DFT results

formula	space group	functional	result
ZrCu7Ga5	Imm2	DFT-r2SCAN	elastic constant C44 63.7 GPa; elastic constant C55 77.3 GPa; elastic constant C66 73.7 GPa
ordered TiPtSn0.5Si0.5	#6	DFT-r2SCAN	conduction-band effective mass 0.78 m0
PdPtZn	I4mm	DFT-r2SCAN	400–700 nm absorption cross section per volume of a sphere in water in the small-particle limit 21 μm²/μm³; 700–1350 nm absorption cross section per volume of a sphere in water in the small-particle limit 5.1 μm²/μm³
CaWON2	#1	r2SCAN with spin–orbit coupling	hole-band spin splitting 1 meV; SOC-induced conduction-band spin splitting 19 meV; spin-splitting coefficient α for conduction electrons 0.19 eV Å
Sr2HoOsO6	C2/m	r2SCAN shifted to the HSE06 gap	long-wavelength refractive index 2.15; ε∞ 4.61; RI at 589 nm 2.27; long-wavelength refractive-index anisotropy 0.049; refractive-index anisotropy at 589 nm 0.093; direct absorption onset at α = 1 μm⁻¹ 2.84 eV
K2Pb(CO3)2	#166	r2SCAN with spin–orbit coupling	hole-band spin splitting 0.00 meV; spin-splitting parameter α of the valence band 0.00 eV Å; SOC-induced conduction-band spin splitting 0.00 meV; spin-splitting coefficient α for conduction electrons 0.00 eV Å
Tl4OsO5	#79	r2SCAN+rVV10	enthalpy of formation -0.87 eV per atom
Gd3Ru4Si12	#64	DFT-r2SCAN	enthalpy of formation -0.64 eV per atom
CaIrPtGe2	#119	DFT-r2SCAN	reflectance at 450 nm 44 %; reflectance at 550 nm 48 %; reflectance at 633 nm 54 %; reflectance at 650 nm 55 %
BaReO4Cl	#31	DFT-r2SCAN	V/N 18.6 A^3/atom
LiNdP4N8	#62	DFT-r2SCAN	P–N nearest-neighbor distance 1.60 Å; Li–N nearest-neighbor distance 1.99 Å; Nd–N nearest-neighbor distance 2.49 Å
KSbS2	#15	r2SCAN+rVV10 shifted to the HSE06 gap	long-wavelength refractive index 2.42; ε∞ 5.86; RI at 589 nm 2.67; long-wavelength refractive-index anisotropy 0.540; refractive-index anisotropy at 589 nm 0.746; direct absorption onset at α = 1 μm⁻¹ 2.39 eV
Zr4Co3Rh	Pm	DFT-r2SCAN	average atomic basin volume of zirconium from Bader analysis 14.4 Å³; average atomic basin volume of cobalt from Bader analysis 18.0 Å³; average atomic basin volume of rhodium from Bader analysis 22.1 Å³
Ba4Fe3S6F4	#62	DFT-r2SCAN	mean net atomic charge of Ba from Bader analysis 1.62 e; mean net atomic charge of Fe from Bader analysis 1.18 e; mean net atomic charge of S from Bader analysis -1.10 e; mean net atomic charge of F from Bader analysis -0.85 e
MnCoAs	P-62m	DFT-r2SCAN	V/N 13.2 A^3/atom
Mg2HfSnO6	#146	DFT-r2SCAN	band gap pressure coefficient 40.1 meV/GPa; theoretical hydrostatic deformation potential of the gap (dE_g/dlnV) -7.01 eV; theoretical direct band gap deformation potential ∂Eg,dir/∂ln V -6.58 eV; B 175 GPa